{"compound": "monoclinic InAl₄Sb₅ (indium aluminum antimonide)", "space_group": "Cm", "method": "PBEsol+D3(BJ)", "formation energy [eV per atom]": -0.01}
{"compound": "orthorhombic Nb₃Pb intermetallic", "space_group": "Cmcm", "method": "DFT-PBEsol", "calculated band gap [eV]": 0.00, "experiment": "Nb3Pb (A15, Pm-3n): band gap = 0 eV (a metal, no gap)"}
{"compound": "chalcopyrite CuBSe₂", "method": "DFT-r2SCAN", "lattice constant a [Å]": 5.286, "lattice constant c [Å]": 9.673, "density [g/cm³]": 5.708, "mean distance to the nearest neighbour [Å]": 2.162, "shortest distance from B to its first shell of neighbours [Å]": 2.090, "longest distance from B to its first shell of neighbours [Å]": 2.090}
{"compound": "orthorhombic HfCa₂OS₃", "space_group": "Immm", "method": "DFT-r2SCAN", "hole mass (harmonic mean over directions) [m_e]": 0.558}
{"compound": "Zr3VCN", "space_group": "Imm2", "system": "on the lattice of Ti3VCN", "method": "DFT-r2SCAN", "density of states within about 0.2 eV of the Fermi level [states/eV per atom]": 0.475}
{"compound": "monoclinic Ba₃SrHf₂S₈ (barium strontium hafnium sulfide)", "space_group": "C2", "method": "ωB97X", "calculated band gap [eV]": 8.54}
{"compound": "tetragonal Ti₅MoCo₄ intermetallic", "space_group": "P4/mmm", "system": "(110)-plane biaxial strain: +1.5%", "method": "DFT (LDA)", "calculated band gap [eV]": 0.00}
{"compound": "orthorhombic HfZrO₄ (hafnium zirconium oxide)", "space_group": "Pmn2₁", "method": "DFT-PBEsol", "remark": "without LO-TO splitting", "highest zone-center phonon [cm⁻¹]": 689}
{"compound": "orthorhombic Pb₄SSeTe₂", "space_group": "Pmm2", "method": "vdW-DF-C09", "formation energy [eV per atom]": -0.52}
{"compound": "Na2TaBiO6", "space_group": "R3", "system": "-0.8% biaxial strain in the (0001) plane", "method": "DD-r²SCANH", "calculated band gap [eV]": 3.41}
{"compound": "orthorhombic In₅P₂As₂Sb", "space_group": "Imm2", "method": "GFN1-xTB (tight binding)", "volume [Å³ per atom]": 28.5}
{"compound": "monoclinic SnPbZnMgS₄", "space_group": "P2/m", "system": "-1.2% uniaxial deformation along [010]", "method": "DFT-r2SCAN", "volume [Å³ per atom]": 21.1}